Calculated properties

* AlCu (space group P3m1, No. 156): DFT (PBEsol) electronic density of states near the Fermi level (within about 0.2 eV) 0.310 states/eV per atom, Drude ħω_p (rms average over x, y and z) 6.910 eV, ωp (basal plane) 6.829 eV, Drude plasma energy ħω_p along the c axis 7.069 eV, ρ × λ (directional average) 10.05 10⁻¹⁶ Ω m², ρλ figure of merit for basal-plane transport 10.28 10⁻¹⁶ Ω m²
* TiAgAl2 (space group P-6m2, No. 187): DFT (r2SCAN) electronic density of states near the Fermi level (within about 0.2 eV) 0.434 states/eV per atom, mean magnitude of the group velocity on the Fermi surface 4.072 10⁵ m/s, Hill shear modulus 66.71 GPa, Young's modulus E in the Hill approximation 167.6 GPa, C11 191.1 GPa, C12 74.17 GPa
* B2 WMo (space group Pm-3m, No. 221): DFT (r2SCAN) electronic density of states near the Fermi level (within about 0.2 eV) 0.485 states/eV per atom, Drude ħω_p (rms average over x, y and z) 7.340 eV, ρ × λ (directional average) 7.544 10⁻¹⁶ Ω m²
* AgCuAl2 (space group Fm-3m, No. 225), fixed RhCuAl2 cell: DFT (PBE) electronic density of states near the Fermi level (within about 0.2 eV) 0.325 states/eV per atom, mean magnitude of the group velocity on the Fermi surface 8.101 10⁵ m/s
* Li2PtSb (space group F-43m): DFT (LDA) electronic density of states near the Fermi level (within about 0.2 eV) 0.293 states/eV per atom, mean magnitude of the group velocity on the Fermi surface 8.494 10⁵ m/s
* Ta2RuPt (space group I4/mmm): AM05 electronic density of states near the Fermi level (within about 0.2 eV) 0.656 states/eV per atom, mean magnitude of the group velocity on the Fermi surface 5.740 10⁵ m/s
* CdIrSi3 (space group I4mm, No. 107): DFT (PBEsol) electronic density of states near the Fermi level (within about 0.2 eV) 0.381 states/eV per atom, Drude ħω_p (rms average over x, y and z) 5.419 eV, ωp (basal plane) 5.903 eV, Drude plasma energy ħω_p along the c axis 4.290 eV, ρ × λ (directional average) 12.04 10⁻¹⁶ Ω m², ρλ figure of merit for basal-plane transport 10.49 10⁻¹⁶ Ω m²
* fluorite-type NbH2: DFT (PBEsol) electronic density of states near the Fermi level (within about 0.2 eV) 0.321 states/eV per atom, mean magnitude of the group velocity on the Fermi surface 5.572 10⁵ m/s, Drude ħω_p (rms average over x, y and z) 6.005 eV, ρ × λ (directional average) 8.122 10⁻¹⁶ Ω m²
* TiCoIr2 (space group P4mm, No. 99): DFT (PBEsol) electronic density of states near the Fermi level (within about 0.2 eV) 1.070 states/eV per atom, mean magnitude of the group velocity on the Fermi surface 2.351 10⁵ m/s, Drude ħω_p (rms average over x, y and z) 4.168 eV, ωp (basal plane) 4.594 eV, Drude plasma energy ħω_p along the c axis 3.149 eV, ρ × λ (directional average) 9.617 10⁻¹⁶ Ω m²
* TaNbWC3 (space group I4mm, No. 107): revPBE electronic density of states near the Fermi level (within about 0.2 eV) 0.377 states/eV per atom
* Au (space group Fm-3m), at 12 GPa: DFT (r2SCAN) electronic density of states near the Fermi level (within about 0.2 eV) 0.260 states/eV per atom, mean magnitude of the group velocity on the Fermi surface 14.55 10⁵ m/s
* AgCuSn (space group F-43m, No. 216), fixed AgCuAl cell: DFT (r2SCAN) electronic density of states near the Fermi level (within about 0.2 eV) 0.310 states/eV per atom, mean magnitude of the group velocity on the Fermi surface 13.16 10⁵ m/s, Drude ħω_p (rms average over x, y and z) 9.206 eV, ρ × λ (directional average) 7.746 10⁻¹⁶ Ω m²
* C54-TiSi2: DFT (PBEsol) electronic density of states near the Fermi level (within about 0.2 eV) 0.363 states/eV per atom, Drude ħω_p (rms average over x, y and z) 5.144 eV, ρ × λ (directional average) 12.24 10⁻¹⁶ Ω m² [observed: plasma energy = 4.2 eV (optical)]
* Ti2TaRu3 (space group P4/mmm, No. 123): DFT (r2SCAN) (remark: doubtful) electronic density of states near the Fermi level (within about 0.2 eV) 0.492 states/eV per atom
* YC6 (space group Pm-3m), on the lattice of YB6: DFT (LDA) electronic density of states near the Fermi level (within about 0.2 eV) 0.223 states/eV per atom
* AuCu2In (space group P3m1, No. 156), fixed AuAg2In cell: PW91 electronic density of states near the Fermi level (within about 0.2 eV) 0.301 states/eV per atom